First-principles data

Task: estimate the DFT-HSE06 result for O on Se's site in Sr2Si2Se5 [P21/c] (site 4e at 0.09 0.08 0.94).
Answer: transition level above valence band (0/-2) 2.37 eV and transition level below conduction band (0/-2) 0.48 eV

Q: What does r2SCAN with HSE06 band edges give for the point defect V_{Ba} in BaZnTe2O7 [Ama2] (remark: further charges may be stable)?
A: The transition level above valence band (0/-2) is 0.47 eV and the transition level below conduction band (0/-2) is 3.11 eV.

Task: estimate the DFT-r2SCAN result for O_{C}–Ge_{C} in diamond (C).
Answer: transition level above valence band (+2/+1) -0.21 eV, transition level above valence band (+1/0) 1.69 eV, transition level above valence band (0/-1) 2.96 eV and transition level above valence band (-1/-2) 4.00 eV

Q: What does DFT-HSE06 give for the point defect C_{P} in HgP2 [Pna21] (site 4a at 0.01 0.73 0.15)?
A: The transition level above valence band (+1/-1) is 0.29 eV and the transition level below conduction band (+1/-1) is 1.63 eV.

Task: estimate the r2SCAN with HSE06 band edges result for the point defect Li_{Mg} in Mg2TaN3 [C2/m] (site 2d at 0 0.5 0.5).
Answer: transition level above valence band (0/-1) 0.00 eV and transition level below conduction band (0/-1) 2.13 eV

Q: What does r2SCAN+rVV10 with HSE06 band edges give for the point defect V_{Al} in Ag2InAlSe4 [I-4] (remark: further charges may be stable)?
A: The transition level above valence band (0/-1) is 0.70 eV, the transition level below conduction band (0/-1) is 0.91 eV, the transition level above valence band (-1/-2) is 1.01 eV, the transition level below conduction band (-1/-2) is 0.59 eV, the transition level above valence band (-2/-3) is 1.44 eV and the transition level below conduction band (-2/-3) is 0.17 eV.

Task: estimate the r2SCAN+rVV10 with HSE06 band edges result for the point defect V_{Ag} in Ag2SnTeS2 [Imm2].
Answer: transition level above valence band (0/-1) 0.04 eV and transition level below conduction band (0/-1) 0.90 eV

Q: What does DD-RSH-CAM give for the point defect S_{Zn} in ordered ZnTe0.8S0.2 [Imm2] (site 2a at 0 0 0) (remark: further charges may be stable)?
A: The transition level above valence band (0/-1) is 1.37 eV, the transition level below conduction band (0/-1) is 0.99 eV, the transition level above valence band (-1/-2) is 1.42 eV and the transition level below conduction band (-1/-2) is 0.94 eV.

Q: What does DD-RSH-CAM give for the point defect As_{Zn} in ZnO?
A: The transition level above valence band (+3/+1) is 3.11 eV and the transition level below conduction band (+3/+1) is 0.81 eV.

Q: What does PBE0 give for H_{i}–N_{O} in θ-Al2O3 [C2/m]?
A: The transition level above valence band (+2/0) is 1.15 eV and the transition level above valence band (0/-2) is 6.20 eV.

Task: estimate the DD-RSH-CAM result for the point defect V_{Sb} in CdInSbTe [R3m] (remark: further charges may be stable).
Answer: transition level above valence band (+3/+1) 0.29 eV, transition level below conduction band (+3/+1) 0.69 eV, transition level above valence band (+1/-1) 0.64 eV and transition level below conduction band (+1/-1) 0.34 eV

Task: estimate the PBE0 result for Ca on Al's site next to Li on Al's site in wurtzite AlN [P63mc].
Answer: transition level above valence band (0/-2) 2.03 eV and transition level above valence band (-2/-3) 3.03 eV